DFT results

SrSn2Se3 (space group Immm, #71), uniaxial [010] strain of +2.4%, laterally clamped; r2SCAN meta-GGA; calculated smallest direct gap: 0.967 eV
ordered SnPtS1.5Se2.5 (space group Pm, #6), at the lattice parameters of Ti2Pt2S3Se5; HSE06 hybrid DFT; calculated smallest direct gap: 1.145 eV; median energy of the optical transitions: 3.865 eV
ZrTi2GeO8 (space group Cm, #8); r2SCAN meta-GGA; calculated smallest direct gap: 3.348 eV
Ba4SbTe2Cl (space group I4/mmm, #139); HSE06 hybrid DFT; calculated smallest direct gap: 1.240 eV
K3GaF6 (space group I4/m, #87), at the lattice parameters of K3AlF6; HSE06 hybrid DFT; calculated smallest direct gap: 8.619 eV
Sb2O3 (space group P63mc); vdW-DF-cx; calculated smallest direct gap: 1.010 eV; vs experiment: Sb2O3 (orthorhombic, Pccn): optical gap 3.3 eV
Te2O2SeS (space group Pm, #6), (001) biaxial strain, ε = -1%; DFT-LDA; calculated smallest direct gap: 1.638 eV
GeClBr (space group C2/m, #12), P = 6 GPa; DSH; calculated smallest direct gap: 3.108 eV